At the PBE level, hexagonal NbB2 shows a wavenumber of the lowest-lying optical phonon at the Brillouin zone centre (negative if imaginary) of 414.8 1/cm. At the CHGNet 0.3.0 (machine-learned potential) level, HfZr2VO8 (Amm2, orthorhombic) shows a wavenumber of the lowest-lying optical phonon at the Brillouin zone centre (negative if imaginary) of -197.1 1/cm. At the PBEsol level, wurtzite MgTe (+2.4% (0001) biaxial strain) shows a wavenumber of the lowest-lying optical phonon at the Brillouin zone centre (negative if imaginary) of 38.74 1/cm, a direction-averaged optical dielectric constant of 5.593, a directionally averaged long-wavelength refractive index of 2.365 and a linear birefringence (e-ray index minus o-ray index) of 0.027. According to EAM (force field), CoPt (P4/mmm, tetragonal) (constrained to the PdPt lattice) has a wavenumber of the lowest-lying optical phonon at the Brillouin zone centre (negative if imaginary) of 127.1 1/cm. According to GFN1-xTB (tight binding), NiSi2 (Fm-3m) (+2% uniaxial strain along [111], other dimensions held) has a wavenumber of the lowest-lying optical phonon at the Brillouin zone centre (negative if imaginary) of 149.9 1/cm. According to PBEsol, AlGaB2N4 (Amm2, orthorhombic) (-1% strain applied along the [001] axis) has a wavenumber of the lowest-lying optical phonon at the Brillouin zone centre (negative if imaginary) of 199.0 1/cm, a direction-averaged optical dielectric constant of 5.136 and a directionally averaged long-wavelength refractive index of 2.266. At the PBEsol level, Li2HOCl (Pnma) shows a wavenumber of the lowest-lying optical phonon at the Brillouin zone centre (negative if imaginary) of 66.79 1/cm, a direction-averaged optical dielectric constant of 2.309 and a directionally averaged long-wavelength refractive index of 1.520. At the r²SCAN+D3(BJ) level, Hf2ZrS6 (P-3m1, trigonal) ([1-100] axis strained by +1.5%, remaining dimensions unchanged) shows a wavenumber of the lowest-lying optical phonon at the Brillouin zone centre (negative if imaginary) of 19.37 1/cm, a direction-averaged optical dielectric constant of 7.553 and a directionally averaged long-wavelength refractive index of 2.748. According to PET-MAD-S 1.6 (machine-learned potential), InScAlN3 (P3m1, trigonal) has a wavenumber of the lowest-lying optical phonon at the Brillouin zone centre (negative if imaginary) of 62.74 1/cm. At the PBE+D3(BJ) level, Cd2AsBr (R3m) shows a wavenumber of the lowest-lying optical phonon at the Brillouin zone centre (negative if imaginary) of 29.27 1/cm. According to LDA, GaAs (+1.5% (110) biaxial strain) has a wavenumber of the lowest-lying optical phonon at the Brillouin zone centre (negative if imaginary) of 261.1 1/cm. According to PBEsol, YAlN2 (P3m1, trigonal) (constrained to the InAlN2 lattice) has a wavenumber of the lowest-lying optical phonon at the Brillouin zone centre (negative if imaginary) of 145.5 1/cm. At the GFN1-xTB (tight binding) level, GeSi7 (P-43m, cubic) (-1.2% (001) biaxial strain) shows a wavenumber of the lowest-lying optical phonon at the Brillouin zone centre (negative if imaginary) of 95.19 1/cm. At the PBE+D3(BJ) level, Au2BrI (Amm2) shows a wavenumber of the lowest-lying optical phonon at the Brillouin zone centre (negative if imaginary) of 45.44 1/cm. At the PET-OMAD-S (machine-learned potential) level, NbMo3N4 (P-3m1, trigonal) shows a wavenumber of the lowest-lying optical phonon at the Brillouin zone centre (negative if imaginary) of 130.0 1/cm. According to r2SCAN, Ti2Pt2GeSi (P-4m2, tetragonal) has a wavenumber of the lowest-lying optical phonon at the Brillouin zone centre (negative if imaginary) of 114.8 1/cm. According to r2SCAN, In2AlAs3 (P3m1, trigonal) has a wavenumber of the lowest-lying optical phonon at the Brillouin zone centre (negative if imaginary) of 41.88 1/cm. According to r2SCAN, Hf2Au (I4/mmm, tetragonal) (constrained to the Hf2Cu lattice) has a wavenumber of the lowest-lying optical phonon at the Brillouin zone centre (negative if imaginary) of 106.4 1/cm. According to PET-OMat-S (machine-learned potential), Ni5B (I4/mmm) has a wavenumber of the lowest-lying optical phonon at the Brillouin zone centre (negative if imaginary) of 24.91 1/cm. According to r²SCAN+D3(BJ)-ATM, cubic diamond (C) (+1.5% (001) biaxial strain) has a wavenumber of the lowest-lying optical phonon at the Brillouin zone centre (negative if imaginary) of 1289 1/cm, a direction-averaged optical dielectric constant of 5.822, a directionally averaged long-wavelength refractive index of 2.413 and a linear birefringence (e-ray index minus o-ray index) of -0.042. In experiments on unstrained C (diamond, Fd-3m), the electronic permittivity is 5.67 (square of refractive index, optical refractive index) and the refractive index is 2.4 (optical). In experiments on unstrained C (graphite, P63/mmc), the size of the birefringence is 0.5 (single crystal). According to PBE, BaSrHf2O6 (Imm2) has a wavenumber of the lowest-lying optical phonon at the Brillouin zone centre (negative if imaginary) of 29.50 1/cm, a direction-averaged optical dielectric constant of 4.505 and a directionally averaged long-wavelength refractive index of 2.123. According to PBE+D3(BJ), Cd4Te3Se (P-43m, cubic) (-1.5% (111) biaxial strain) has a wavenumber of the lowest-lying optical phonon at the Brillouin zone centre (negative if imaginary) of 22.56 1/cm. At the PBEsol level, MgBeO2 (P3m1) (+1.5% uniaxial strain along [1-100], other dimensions held) shows a wavenumber of the lowest-lying optical phonon at the Brillouin zone centre (negative if imaginary) of 211.0 1/cm, a direction-averaged optical dielectric constant of 3.132 and a directionally averaged long-wavelength refractive index of 1.770. At the SevenNet-0+D3(BJ) (machine-learned potential) level, NaNbS3 (R3c, rhombohedral) shows a wavenumber of the lowest-lying optical phonon at the Brillouin zone centre (negative if imaginary) of 70.87 1/cm.